DFT results

Formula & Case & Method & Remark & Ir 4f7/2 core-level binding energy relative to E$_{F}$ (calibrated against one experimental peak) [eV] & Ir 4f7/2 binding energy shift relative to the substrate peak [eV] \\
\hline
Ir(111) surface with a 1/4 ML (2×2) oxygen overlayer in fcc hollow sites & surface Ir atom (bonded to H and 9 Ir; 1.2 Å below the adsorbate-free surface's top heavy atom) beside intact adsorbed SiHMe3, adsorbed at an areal density of 0.98/nm² & RPBE ΔSCF on r2SCAN+rVV10 geometries & its lab check passed, but had no case like this; at best metastable, as a reacted form is lower & 60.47 & -0.34 \\